r²SCAN+rVV10 predicts that the reaction P=O + H2 → P(H)-OH of one molecule with one P=O bond in BPSG (Si28B6P4O75 model, Si:B:P = 14:3:2) (at one 1.46 Å bond picked for a low transition state, with the attacked P bonded to O at 1.46, O at 1.55, O at 1.57 and O at 1.57 Å, and the double bond's O to 1 P, before the molecule comes) (remark: the glass is a bond-switching model) has a Bader charge of the attacked P of 3.77 e and a Bader charge of the double bond's O of -1.48 e. r²SCAN+rVV10 gives the reaction P-O + H2S → P-SH + H-O of one molecule with one P-O bond in phosphosilicate glass with one P to eight Si (modelled as Si32P4O74) (at one 1.59 Å bond picked for a low transition state and for a low product, with the attacked P bonded to 4 O, and the leaving O to 1 P and 1 Si at an angle of 136° to the bond, at the transition state) (remark: the glass is a bond-switching model; other bonds change too; the highest of 2 saddles; a higher saddle may lie on the way) a Bader charge of the attacked P of 3.34 e, a Bader charge of the leaving O of -1.53 e, a Bader charge of the molecule's S of -0.31 e and a Bader charge of the transferred H of 0.68 e.